* P42/nmc tetragonal Hf₀.₇₅Zr₀.₂₅O₂, Sc on 6.25% of cation sites, compensating O vacancies on 1.56% of O sites, zero stress, one Hf₂₃Zr₇Sc₂O₆₃ special quasirandom structure (SQS): LDA (remark: not checked against measurements) mean optical permittivity 5.29
* Ru(101̄5) with adsorbed CH₃C(C)CC(CH₂)CH₂: rev-vdW-DF2 net Bader charge on the adsorbate -1.21 e, work function change on adsorption (one adsorbate per 1.35 nm²) -0.48 eV, highest harmonic wavenumber of the adsorbate 3043 cm-1
* H-transfer step from adsorbed CH₃NC(CH₃)O to the Ni(111) surface, CH₃NC(CH₃)O* → CH₃C(O)NCH₂* + H*: rev-vdW-DF2 (remark: not checked against measurements) reaction energy (each species adsorbed separately) -0.05 eV
* face-centered cubic K, cell and coordinates from the r²SCAN meta-GGA: r²SCAN + Boltzmann transport with a constant mean free path (remark: this method missed its lab check) ordinary weak-field Hall coefficient at 295 K (negative if electron-like) -4.80 ×10⁻¹⁰ m³/C
* SiIN(CH₃)₂ on tetragonal WSi₂(112) with Si termination: rev-vdW-DF2 (remark: some starts fell apart, so it may be short-lived) shortest bond from adsorbate N to surface Si 1.97 Å, shortest bond from adsorbate Si to surface Si 2.30 Å, shortest bond from adsorbate Si to surface W 2.46 Å, C-N bond length within the adsorbate 1.49 Å, N-Si bond length within the adsorbate 1.88 Å, Si-I bond length within the adsorbate 2.51 Å
* ferroelectric LiNbO₃ in R3c, nickel substituting for lithium, μ_i = μ_i(pure element) for every species: HSE06 (remark: a hybrid suits this metal reservoir poorly; not checked against measurements) formation energy with Fermi level in mid gap 0.91 eV, most stable charge with Fermi level in mid gap 1 e, formation energy with Fermi level at valence band top (charge +3) -4.34 eV, formation energy with Fermi level at valence band top (charge +2) -3.03 eV, formation energy with Fermi level at valence band top (charge +1) -1.71 eV, formation energy with Fermi level at valence band top (charge 0) 2.93 eV
* Sn_Ga near the a-Al₂O₃/a-InGa₃Zn₂O₈ interface, 0.7 Å into the a-InGa₃Zn₂O₈ from interface 1: HSE06 (remark: one site in one model; shallow levels aren't counted; includes a wider rearrangement of the stack) stable charge with the Fermi level at the VBM of amorphous InGa3Zn2O8 1 e, stable charge with the Fermi level at the CBM of amorphous InGa3Zn2O8 -1 e
* the gas-phase ion-pair formation e⁻ + GeEt2 → GeEt⁺ + C2H5⁻ + e⁻: r²SCAN-D4//ωB97X-D3(BJ) (remark: not checked against measurements) thermochemical threshold energy at 0 K 9.66 eV